First-principles data

According to transition-state theory on HSE06-D3(BJ)//r²SCAN+rVV10, the reaction Ru(tmm)(CO)3 → Ru(tmm)(CO)2* + CO (Ru(tmm)(CO)3 = tricarbonyl(trimethylenemethane)ruthenium) at a full inhibitor layer of methanesulfonic acid (bound by MeSO3H + OH* → CH3SO3* + H2O; 3.4 per nm²), less one molecule per cell, on amorphous SiO₂ surface bearing 4.1 OH groups per nm² (1.45 nm² slab cell, gas phase at 10 Pa) (remark: not checked against measurements; a product has no bond to the surface, and might desorb; one patch of a glass that a learned potential made; the slab has a lower form; with estimated vibrations) has a lg(r_net / s⁻¹) per site, competing pathways excluded, T = 150 °C of -14.8, a lg(r_net / s⁻¹) per site, competing pathways excluded, T = 250 °C of -12.2 and a lg(r_net / s⁻¹) per site, competing pathways excluded, T = 350 °C of -10.5.